Compound	Space group	System	Method	Remark	Pair interaction energy E_int (negative values indicate attraction) [eV]
AlSn5Ge8Te14	Cm	far pair	r2SCAN	doubtful	-0.117